Relaxed structures from a DFT study of Ga on Al's site near the interface of amorphous Al2O3 on amorphous InGaZnO4

They can include metastable forms and reference structures, such as a clean host or a free molecule. Learned potentials proposed many of the starting structures, and made any amorphous part.

A periodic cell (Al51Ga21In20O158Zn20, charge -1, net moment 1 μB), relaxed in HSE06:
270
Lattice="11 0 0 0 11 0 0 0 25.6374" pbc="T T T"
O 7.591 9.463 0.234
O 0.264 9.914 0.207
Ga 8.305 3.755 0.291
In 2.576 3.95 0.475
O 5.666 7.178 0.575
Zn 6.921 0.232 0.66
Zn 3.553 0.551 0.673
Ga 5.676 5.303 1.054
O 8.969 5.335 1.058
In 3.556 7.517 1.084
O 1.362 7.718 1.12
In 9.419 9.078 1.062
O 5.83 3.23 1.156
In 10.945 6.13 1.155
O 3.824 5.396 1.27
O 3.055 2.218 1.628
O 9.085 2.69 1.595
Zn 10.993 2.885 1.617
O 3.336 9.812 1.575
O 0.387 0.953 1.71
Zn 1.458 9.656 1.815
O 0.922 4.475 2.172
O 5.796 0.298 2.302
O 9.655 7.53 2.519
O 8.802 10.581 2.463
Ga 5.806 2.117 2.558
O 6.373 5.574 2.83
Zn 8.431 5.805 2.926
Ga 10.368 0.295 3.08
O 4.29 7.702 3.067
Ga 2.843 2.032 3.43
Zn 8.857 2.863 3.511
O 0.405 9.725 3.48
In 4.263 9.884 3.463
O 1.075 6.719 3.694
O 7.166 2.057 3.794
O 4.599 2.673 3.871
Ga 10.751 7.971 3.95
Zn 5.001 4.686 3.975
Ga 1.353 4.876 3.962
O 2.894 0.354 4.111
In 7.378 10.919 4.124
O 9.309 4.56 4.241
Zn 2.889 7.118 4.285
In 6.013 7.337 4.29
O 1.632 3.012 4.352
O 6.026 9.394 4.388
O 10.115 1.468 4.466
O 3.214 5.182 4.561
O 7.895 6.904 4.993
Zn 1.605 10.187 5.033
O 2.973 8.841 5.123
Ga 5.688 2.416 5.504
O 6.172 4.213 5.514
O 8.749 10.078 5.48
Zn 0.129 2.977 5.674
O 10.63 8.123 5.742
O 6.548 0.881 5.922
O 0.859 4.929 5.88
In 8.255 5.009 5.946
O 5.046 6.851 6.121
In 2.786 4.066 6.389
In 9.771 0.551 6.469
O 4.126 2.344 6.588
In 8.644 8.239 6.555
Zn 0.277 6.555 6.731
O 0.828 10.757 6.731
In 3.865 8.314 6.94
O 9.724 2.62 7.023
Zn 2.724 0.958 7.12
O 1.487 2.56 7.191
O 4.143 10.415 7.309
Zn 5.638 5.416 7.38
O 9.389 6.321 7.366
O 1.732 7.712 7.622
In 6.358 10.836 7.666
O 7.421 4.449 7.778
O 7.051 8.834 7.802
Ga 0.82 9.327 7.926
O 3.996 4.516 8.019
O 8.431 0.438 8.128
In 8.081 2.568 8.486
O 6.075 1.897 8.65
Ga 4.411 2.733 8.558
O 10.136 9.077 8.672
In 0.241 3.04 8.816
Zn 8.548 5.528 9.003
O 4.193 8.346 9.04
O 3.319 1.198 9.13
Ga 3.876 10.246 9.2
O 5.926 6.131 9.28
O 1.97 9.795 9.367
O 10.943 1.137 9.615
O 9.421 3.799 9.627
Zn 2.264 7.623 9.587
In 6.301 8.161 9.642
O 5.679 10.403 9.813
O 1.689 3.908 10.01
In 9.355 10.905 9.953
Zn 1.649 0.533 10.166
O 8.34 7.056 10.242
Ga 9.995 7.912 10.165
O 4.534 3.444 10.38
Ga 4.708 5.304 10.36
O 0.507 6.948 10.421
Zn 6.132 1.257 10.558
O 8.083 1.482 10.594
O 3.225 6.437 10.775
Ga 2.88 3.022 11.18
O 9.766 9.38 11.332
In 1.243 5.352 11.594
O 2.186 1.43 11.75
In 9.195 2.84 11.685
O 3.379 9.365 11.885
O 5.452 5.937 12.031
Zn 7.549 6.255 11.966
Ga 4.229 7.526 11.997
O 5.89 8.494 11.98
O 10.942 3.725 12.178
O 5.265 1.226 12.261
O 8.134 4.501 12.415
Zn 5.01 10.336 12.399
O 2.854 4.26 12.513
O 10.153 1.162 12.853
Ga 0.979 1.3 13.119
Ga 9.797 8.912 13.115
O 8.3 7.735 13.229
Zn 4.365 4.902 13.432
Ga 2.286 9.117 13.363
O 3.274 7.346 13.534
O 0.554 8.265 13.459
Ga 5.941 2.04 13.721
O 0.629 5.584 13.68
Ga 6.69 8.431 13.769
O 7.788 2.188 13.851
Al 0.01 3.985 13.923
O 5.879 3.845 14.035
O 1.532 10.762 13.959
Al 7.77 4.049 14.076
O 6.263 10.183 14.087
O 1.032 2.628 14.365
O 9.492 9.919 14.601
Al 0.666 6.961 14.677
In 9.306 1.046 14.812
O 9.489 3.865 14.853
O 7.479 5.563 15.054
O 3.102 9.22 15.135
O 5.751 7.597 15.229
Al 3.659 7.498 15.34
O 5.323 1.441 15.402
O 4.142 5.689 15.365
O 10.212 7.218 15.621
Al 1.946 10.43 15.698
Al 6.198 10.922 15.683
Al 5.842 5.663 15.833
O 1.99 6.756 15.775
O 3.083 3.397 15.879
Al 1.402 2.533 16.128
Al 2.497 5.048 16.135
Al 8.649 6.472 16.067
Al 9.835 8.956 16.055
O 7.837 0.284 16.242
O 2.238 1.002 16.332
O 10.535 1.874 16.433
Al 4.6 2.741 16.448
O 0.712 4.263 16.393
O 8.199 8.226 16.378
O 0.458 9.655 16.404
Al 9.85 3.571 16.68
O 5.754 4.08 16.794
O 5.54 9.742 16.798
Al 6.513 8.201 16.931
O 8.082 2.785 17.228
O 8.927 5.124 17.207
O 3.976 7.67 17.296
O 6.656 6.375 17.366
Al 7.295 4.293 17.625
O 2.718 10.154 17.701
Al 7.906 1.139 17.785
Al 4.193 9.317 17.84
O 2.6 5.22 17.898
O 4.29 1.91 17.957
O 1.535 2.539 18.12
Al 0.976 9.57 18.116
Al 2.627 1.038 18.176
Al 2.755 6.888 18.343
O 10.286 3.481 18.528
Al 1.123 4.321 18.497
O 1.38 7.934 18.576
O 10.194 9.078 18.594
O 6.489 0.521 18.651
Al 10.89 1.79 18.707
O 6.737 8.478 18.714
O 9.33 0.803 18.765
O 0.095 5.745 18.843
O 0.857 0.193 18.861
Al 7.206 6.766 19.138
Al 9.457 5.03 19.216
O 7.466 4.717 19.332
O 8.935 6.814 19.338
Al 10.687 7.417 19.271
Al 5.111 1.476 19.493
O 4.559 9.341 19.616
Al 9.485 10.295 19.667
Al 6.383 9.956 19.789
O 3.342 0.839 19.91
O 3.485 6.751 19.948
O 1.831 4.276 20.302
O 5.96 6.37 20.341
O 5.994 2.78 20.445
O 0.436 1.903 20.493
O 7.993 10.158 20.503
Al 0.961 0.192 20.745
Al 4.871 7.755 20.716
Al 6.151 4.604 20.774
O 2.02 9.738 20.825
O 5.583 0.331 20.891
O 9.78 4.698 20.945
Al 2.946 5.462 21.012
O 0.098 7.447 20.996
Al 3.731 10.394 20.969
O 10.424 10.379 21.108
Al 1.306 3.033 21.444
O 6.212 8.766 21.448
O 4.362 4.531 21.577
Al 1.638 8.165 21.748
Al 6.606 1.654 21.804
Al 0.075 5.764 21.808
O 3.617 8.343 21.925
O 1.859 6.301 22.132
Al 7.588 9.616 22.132
O 8.265 2.342 22.233
O 7.189 4.84 22.286
Al 8.869 4.189 22.378
O 2.682 2.455 22.478
O 1.009 0.428 22.553
O 0.474 4.005 22.631
O 3.863 10.938 22.76
Al 4.141 3.361 22.889
Al 10.6 10.23 22.886
O 7.012 0.118 22.998
O 9.049 9.07 22.991
O 5.604 2.382 23.109
O 9.794 5.936 23.081
Al 2.469 0.863 23.304
O 0.749 8.829 23.264
O 5.02 6.365 23.483
Ga 4.145 7.914 23.61
Al 6.587 5.748 23.69
Al 5.361 10.87 23.715
Al 9.279 7.455 23.753
Al 8.692 1.718 23.851
O 9.986 0.532 24.17
O 9.316 3.541 24.174
O 7.574 7.158 24.173
O 5.427 9.172 24.24
Al 0.098 3.938 24.315
O 4.055 3.477 24.655
O 2.802 8.059 24.803
O 2.147 0.553 24.964
Al 5.713 2.656 25.008
Al 1.015 8.39 25.009
O 6.689 4.604 25.078
O 5.197 0.828 25.21
O 7.503 1.965 25.163
O 0.993 5.136 25.213
O 10.253 7.662 25.221
Al 6.578 8.229 25.191
O 0.566 2.573 25.317
Al 0.435 0.746 25.483

A periodic cell (Al103Ga41In40O316Zn40), relaxed in HSE06:
540
Lattice="11 11 0 -11 11 0 0 0 25.6374" pbc="T T T"
O -3.427 9.46 0.218
O 7.594 9.463 0.247
O 0.25 9.909 0.233
O 0.269 20.907 0.227
Ga -2.693 3.746 0.297
Ga -2.693 14.754 0.305
In 2.584 3.948 0.481
In 2.587 14.95 0.487
O -5.3 7.189 0.638
O 5.677 7.189 0.608
Zn -4.091 11.225 0.647
Zn 6.905 11.225 0.65
Zn -7.457 11.547 0.664
Zn 3.542 11.544 0.665
O -2.025 5.324 1.073
In -0.053 6.126 1.148
In -7.421 7.517 1.06
In 3.562 7.514 1.083
O 1.365 7.712 1.129
In -1.602 9.066 1.056
Ga -5.317 16.309 1.059
O -2.013 16.327 1.078
Ga 5.688 16.307 1.069
In -0.042 17.131 1.147
O 1.39 18.709 1.111
In -1.576 20.074 1.061
O -5.165 14.22 1.166
O 5.842 14.226 1.175
O 3.831 5.394 1.286
O 3.835 16.397 1.281
O -1.916 2.682 1.612
Zn -0.007 2.882 1.615
O -7.656 9.807 1.574
O 3.334 9.812 1.59
O -7.944 13.21 1.632
O 3.058 13.209 1.634
O -1.918 13.684 1.613
Zn -0.008 13.883 1.62
O 0.391 0.953 1.723
O 0.388 11.953 1.727
Zn -9.533 9.642 1.82
Zn 1.456 9.645 1.823
O 0.916 4.471 2.185
O 0.922 15.471 2.183
O -5.191 11.285 2.315
O 5.811 11.286 2.32
O -1.349 7.525 2.525
O -2.195 10.558 2.486
O 8.818 10.558 2.498
O -1.336 18.527 2.524
Ga -5.185 13.104 2.562
Ga 5.818 13.105 2.567
O -4.62 16.573 2.846
O -4.621 5.567 2.858
Zn -2.561 5.792 2.931
Zn -2.556 16.796 2.931
O -6.703 7.701 3.068
O 4.296 7.7 3.075
Ga -0.63 11.285 3.087
Ga 10.382 11.289 3.092
Ga -8.148 13.019 3.431
Ga 2.851 13.018 3.434
Zn -2.142 2.854 3.52
O 0.409 9.718 3.493
In -6.723 9.877 3.455
In 4.274 9.88 3.466
Zn -2.145 13.855 3.522
O 0.42 20.717 3.489
O 1.075 6.712 3.714
O 1.077 17.711 3.707
O -3.833 13.045 3.812
O 7.171 13.044 3.816
Ga -0.249 7.966 3.95
O -6.393 13.663 3.876
O 4.608 13.66 3.88
Ga 1.358 4.868 3.966
Zn -5.997 15.673 3.973
Zn 5.004 15.67 3.983
Ga 1.36 15.868 3.966
Ga -0.243 18.968 3.952
In -3.615 10.905 4.135
In 7.39 10.904 4.136
O -8.09 11.343 4.117
O 2.908 11.347 4.131
O -1.702 4.548 4.263
Zn 2.891 7.111 4.28
In -4.984 7.329 4.288
In 6.017 7.329 4.291
O -1.701 15.549 4.263
Zn 2.894 18.111 4.269
O 1.65 3.002 4.365
O -4.97 9.386 4.402
O 6.032 9.386 4.402
O 1.646 14.002 4.364
O -0.876 1.453 4.49
O -0.884 12.451 4.486
O 3.219 5.175 4.564
O 3.218 16.173 4.565
O -3.11 6.903 5.016
Zn -9.38 10.176 5.034
Zn 1.612 10.174 5.034
O -3.107 17.905 5.013
O -8.021 8.826 5.128
O 2.977 8.829 5.131
O -2.252 10.072 5.51
O 8.751 10.073 5.515
Ga -5.297 13.402 5.504
Ga 5.702 13.399 5.509
O -4.827 15.205 5.523
O 6.173 15.2 5.53
Zn 0.133 2.955 5.676
O -0.375 8.11 5.743
Zn 0.133 13.955 5.676
O -0.372 19.11 5.744
O 0.86 4.907 5.885
O -4.428 11.875 5.94
O 6.57 11.87 5.94
O 0.86 15.909 5.885
In -2.756 5.008 5.957
In -2.757 16.009 5.955
O -5.947 6.837 6.121
O 5.053 6.84 6.123
In 2.791 4.033 6.372
In 2.791 15.035 6.376
In -1.227 11.538 6.493
In 9.776 11.539 6.498
In -2.346 8.23 6.574
O -6.861 13.321 6.585
O 4.138 13.322 6.588
In -2.344 19.231 6.576
Zn 0.28 6.54 6.718
O -10.172 10.736 6.725
O 0.823 10.736 6.726
Zn 0.281 17.54 6.721
In -7.129 8.297 6.936
In 3.87 8.299 6.939
O -1.265 2.599 7.041
O -1.265 13.599 7.038
Zn -8.257 11.94 7.119
Zn 2.743 11.939 7.116
O 1.495 2.535 7.19
O 1.495 13.536 7.19
O -6.845 10.394 7.299
O 4.155 10.394 7.301
Zn -5.367 5.397 7.386
O -1.607 6.307 7.37
Zn -5.368 16.399 7.386
O -1.607 17.307 7.369
O 1.732 7.697 7.614
O 1.733 18.696 7.614
In -4.627 10.821 7.672
In 6.374 10.82 7.675
O -3.567 4.435 7.788
O -3.942 8.816 7.809
O 7.059 8.815 7.811
O -3.568 15.435 7.785
Ga 0.821 9.31 7.923
Ga 0.822 20.31 7.922
O 3.989 4.495 8.002
O 3.989 15.496 8.005
O -2.56 11.423 8.155
O 8.441 11.423 8.157
In -2.909 13.559 8.512
In 8.09 13.56 8.514
Ga -6.584 13.721 8.559
Ga 4.415 13.72 8.562
O -0.865 9.061 8.655
O -4.915 12.893 8.656
O 6.085 12.893 8.657
O -0.864 20.06 8.652
In 0.246 3.021 8.815
In 0.246 14.02 8.816
Zn -2.439 5.513 9.015
O -6.8 8.328 9.029
O 4.2 8.329 9.031
Zn -2.44 16.512 9.014
O -7.661 12.17 9.117
O 3.337 12.169 9.117
Ga -7.11 10.223 9.192
Ga 3.889 10.224 9.193
O -5.085 6.113 9.278
O 5.915 6.113 9.278
O -9.021 9.771 9.351
O 1.978 9.771 9.352
O -0.029 1.094 9.551
O -1.558 3.793 9.638
Zn 2.252 7.596 9.582
In -4.703 8.14 9.645
In 6.297 8.14 9.646
O -0.03 12.095 9.555
O -1.558 14.793 9.636
Zn 2.254 18.596 9.581
O -5.297 10.384 9.787
O 5.703 10.385 9.788
O 1.663 3.902 10.02
In -1.63 10.927 9.991
In 9.371 10.929 9.994
O 1.663 14.901 10.021
Zn -9.327 11.514 10.146
Zn 1.672 11.514 10.147
O -2.673 7.058 10.227
Ga -1.014 7.908 10.153
O -2.672 18.058 10.226
Ga -1.014 18.908 10.151
Ga 4.699 5.298 10.372
O 0.485 6.927 10.402
O -6.487 14.44 10.373
O 4.512 14.439 10.375
Ga 4.698 16.297 10.37
O 0.485 17.927 10.4
Zn -4.858 12.239 10.557
Zn 6.14 12.241 10.559
O -2.907 12.503 10.592
O 8.092 12.504 10.594
O 3.219 6.432 10.769
O 3.218 17.431 10.769
Ga 2.865 3.028 11.19
Ga 2.864 14.027 11.194
O -1.256 9.374 11.315
O -1.255 20.374 11.314
In 1.189 5.328 11.612
In 1.188 16.328 11.611
In -1.807 2.846 11.741
O -8.821 12.422 11.72
O 2.18 12.42 11.723
In -1.804 13.844 11.741
O -7.618 9.364 11.862
O 3.382 9.366 11.864
O -5.558 5.934 12.031
O 5.443 5.936 12.031
Zn -3.459 6.271 11.974
Ga -6.777 7.52 11.988
Ga 4.223 7.522 11.988
O -5.108 8.486 11.955
O 5.892 8.487 11.956
Zn -3.456 17.27 11.974
O -5.743 12.216 12.24
O 5.257 12.218 12.244
O -0.059 3.7 12.266
O -0.055 14.695 12.266
O -2.888 4.516 12.401
Zn -6.008 10.331 12.418
Zn 4.992 10.333 12.42
O -2.886 15.515 12.399
O 2.841 4.266 12.516
O 2.839 15.267 12.519
O -0.867 1.092 12.797
O -0.868 12.09 12.799
Ga 0.954 1.271 13.073
Ga -1.209 8.935 13.113
Ga 0.954 12.269 13.074
Ga -1.207 19.935 13.113
O -2.705 7.754 13.216
O -2.703 18.754 13.214
Ga -8.712 9.113 13.348
Ga 2.286 9.114 13.349
Zn 4.354 4.901 13.44
O 0.542 8.278 13.437
Zn 4.353 15.902 13.441
O 0.544 19.279 13.435
O 3.269 7.357 13.524
O 3.27 18.356 13.524
O 0.601 5.613 13.657
Ga -5.063 13.036 13.698
Ga 5.937 13.038 13.702
O 0.594 16.615 13.653
Ga -4.316 8.433 13.767
Ga 6.686 8.434 13.765
O -3.213 13.181 13.784
O 7.787 13.183 13.788
O -9.459 10.753 13.932
O 1.537 10.751 13.935
O -5.125 14.839 14.026
O 5.874 14.84 14.028
Al 0.06 3.999 14.052
Al -3.244 4.056 14.065
O -4.757 10.181 14.079
O 6.247 10.183 14.078
Al 0.064 14.997 14.053
Al -3.243 15.054 14.063
O 1.02 2.545 14.344
O 1.021 13.542 14.345
O -1.515 9.935 14.602
O 9.488 9.935 14.601
Al 0.651 6.981 14.664
Al 0.652 17.981 14.662
O -1.553 3.819 14.847
In -1.695 12.066 14.794
In 9.307 12.066 14.794
O -1.551 14.813 14.844
O -3.526 5.575 15.045
O -3.524 16.575 15.041
O -7.888 9.228 15.123
O 3.112 9.229 15.123
O -5.253 7.602 15.226
O 5.75 7.602 15.223
Al -7.35 7.504 15.337
Al 3.65 7.505 15.335
O 4.134 5.697 15.355
O -5.682 12.448 15.38
O 5.32 12.448 15.384
O 4.133 16.696 15.358
O -0.799 7.233 15.615
O -0.796 18.236 15.614
Al -9.048 10.438 15.674
Al 1.949 10.435 15.677
Al -4.816 10.928 15.677
Al 6.19 10.929 15.677
Al -5.165 5.677 15.829
O 1.981 6.774 15.757
Al -5.163 16.681 15.825
O 1.981 17.772 15.755
O 3.081 3.406 15.852
O 3.082 14.405 15.856
Al 1.411 2.529 16.095
O 0.674 4.269 16.128
Al 2.458 5.05 16.099
Al -2.361 6.488 16.066
Al -1.169 8.969 16.058
Al 1.415 13.528 16.096
O 0.676 15.269 16.119
Al 2.459 16.05 16.102
Al -2.359 17.491 16.061
Al -1.166 19.972 16.059
O -3.177 11.315 16.222
O 7.827 11.314 16.225
O -8.754 12.003 16.323
O 2.246 12.001 16.325
O -2.808 8.244 16.374
O 8.194 8.246 16.372
O 0.463 9.66 16.388
Al -6.397 13.76 16.422
Al 4.601 13.754 16.43
O 0.466 20.665 16.385
O -0.467 1.875 16.455
O -0.464 12.875 16.462
Al -1.169 3.575 16.666
Al -1.164 14.579 16.663
O -5.467 9.747 16.799
O 5.538 9.748 16.797
O -5.244 15.097 16.78
O 5.753 15.093 16.785
Al -4.489 8.212 16.932
Al 6.515 8.212 16.933
O -2.069 5.139 17.203
O -2.915 13.806 17.24
O 8.083 13.804 17.245
O -2.063 16.142 17.197
O -7.035 7.663 17.299
O 3.966 7.665 17.291
O -4.34 6.384 17.363
O -4.335 17.385 17.36
Al -3.711 4.315 17.625
Al -3.706 15.318 17.619
O -8.273 10.164 17.7
O 2.722 10.158 17.697
Al -6.81 9.311 17.847
Al 4.19 9.314 17.836
Al -3.1 12.153 17.775
Al 7.903 12.151 17.779
O 2.525 5.215 17.867
O -6.701 12.934 17.936
O 4.294 12.925 17.943
O 2.529 16.215 17.871
O 1.537 2.579 18.073
Al 0.98 9.58 18.1
O 1.54 13.581 18.073
Al 0.983 20.584 18.095
Al -8.364 12.058 18.153
Al 2.631 12.051 18.159
Al 2.735 6.881 18.328
Al 2.735 17.879 18.339
O -0.681 3.511 18.503
O -0.678 14.515 18.499
Al 1.143 4.312 18.622
O 1.374 7.944 18.576
O -0.808 9.093 18.581
O -4.513 11.533 18.646
Al -0.114 12.794 18.639
Al 1.152 15.309 18.633
O 1.378 18.95 18.572
O -0.805 20.095 18.575
Al -0.11 1.793 18.654
O -4.274 8.488 18.714
O 6.732 8.486 18.716
O 6.489 11.534 18.651
O -10.131 11.208 18.841
O 0.865 11.211 18.833
O -1.675 11.814 18.752
O 9.329 11.813 18.756
O 0.109 5.75 18.889
O 0.121 16.75 18.895
Al -3.801 6.779 19.145
Al -3.788 17.776 19.141
Al -1.545 5.047 19.214
Al -1.538 16.049 19.209
O -3.538 4.738 19.334
O -2.065 6.83 19.33
Al -0.314 7.436 19.279
O -3.528 15.74 19.327
O -2.053 17.832 19.325
Al -0.303 18.439 19.279
Al -5.877 12.508 19.473
Al 5.112 12.497 19.482
O -6.454 9.349 19.631
O 4.553 9.352 19.615
Al -1.523 10.308 19.657
Al 9.484 10.305 19.658
Al -4.625 9.964 19.787
Al 6.381 9.969 19.788
O 3.485 6.734 19.927
O -7.659 11.888 19.889
O 3.34 11.866 19.897
O 3.463 17.742 19.949
O 1.864 4.258 20.337
O 5.966 6.383 20.35
O 1.875 15.249 20.346
O -5.051 6.386 20.351
O 0.445 12.924 20.448
O 0.451 1.919 20.456
O -3.012 10.168 20.5
O 7.995 10.166 20.502
O -4.998 13.797 20.451
O 5.979 13.802 20.454
Al -6.154 7.765 20.736
Al 4.864 7.766 20.702
Al -10.03 11.203 20.727
Al 0.959 11.211 20.719
O 2.029 9.76 20.832
Al -4.84 15.619 20.785
Al 6.15 15.623 20.787
O -1.23 4.705 20.944
O -8.94 9.762 20.854
Al -7.249 10.47 20.943
O 5.577 11.349 20.886
O -5.431 11.352 20.879
O -1.226 15.711 20.939
Al 2.957 5.476 21.035
O 0.089 7.471 21.007
Al 3.736 10.43 20.953
O 0.105 18.478 21.006
O -0.574 10.391 21.092
Al 2.949 16.477 21.057
O -0.562 21.38 21.092
O 6.201 8.784 21.448
Al 1.306 3.011 21.469
O -4.803 8.783 21.452
Al 1.297 14.007 21.473
O 4.373 4.551 21.603
O 4.373 15.571 21.64
Al 0.064 5.775 21.806
Al 1.637 8.18 21.751
Al -4.398 12.662 21.813
Al 6.6 12.666 21.805
Al 0.056 16.785 21.806
Al 1.659 19.174 21.77
O 3.607 8.305 21.925
O -7.388 8.248 22.001
O 1.842 6.303 22.131
Al -3.413 9.618 22.127
Al 7.588 9.621 22.13
O -2.732 13.34 22.248
O 8.259 13.353 22.24
O 1.824 17.284 22.151
O -3.818 4.854 22.302
O -3.801 15.845 22.299
Al -2.134 4.2 22.387
Al -2.118 15.191 22.384
O -10.004 11.469 22.538
O 0.995 11.469 22.533
O -8.309 13.459 22.498
O 2.683 13.458 22.504
O 0.459 3.996 22.633
O 0.43 14.977 22.634
O -7.139 10.937 22.75
O 3.86 10.934 22.756
Al -0.4 10.245 22.871
Al -6.852 14.371 22.905
Al 4.142 14.359 22.91
Al -0.397 21.241 22.873
O -1.949 9.075 22.983
O 9.052 9.076 22.987
O -4.011 11.105 22.998
O 7.012 11.123 22.999
O -1.209 5.938 23.084
O -5.388 13.397 23.121
O 5.602 13.379 23.122
O -1.212 16.942 23.085
O 0.757 8.857 23.271
Al -8.535 11.858 23.302
Al 2.462 11.852 23.303
O 0.759 19.855 23.272
O 5.024 6.359 23.548
O -5.967 6.456 23.601
Al -6.854 7.919 23.626
Ga 4.146 7.91 23.613
Al -4.425 5.757 23.708
Al -1.722 7.461 23.75
Al -5.653 10.837 23.717
Al 5.359 10.87 23.712
Al -4.401 16.749 23.706
Al -1.717 18.464 23.756
Al -2.301 12.725 23.866
Al 8.687 12.714 23.853
O -1.687 3.54 24.189
O -3.418 7.159 24.181
O -5.636 9.133 24.236
O 5.425 9.174 24.248
O -1.012 11.53 24.177
O 9.986 11.528 24.176
O -1.688 14.541 24.2
O -3.419 18.164 24.187
Al 0.098 3.927 24.32
Al 0.099 14.923 24.326
O -6.938 14.473 24.674
O 4.064 14.478 24.675
O 2.802 8.064 24.811
O 2.831 19.052 24.758
Al 1.015 8.4 25.013
O -8.861 11.534 24.959
O 2.134 11.528 24.961
Al -5.286 13.641 25.014
Al 5.717 13.656 25.02
Al 1.043 19.393 25.004
O -4.312 4.606 25.096
O -4.296 15.613 25.106
O 0.998 5.123 25.22
O -0.745 7.661 25.221
Al -4.445 8.215 25.179
Al 6.576 8.23 25.199
O -5.809 11.81 25.208
O 5.193 11.823 25.218
O -3.499 12.954 25.175
O 7.503 12.961 25.173
O 1.003 16.12 25.218
O -0.732 18.661 25.223
O 0.568 2.564 25.326
O 0.566 13.562 25.332
Al 0.431 0.739 25.488
Al 0.427 11.737 25.493
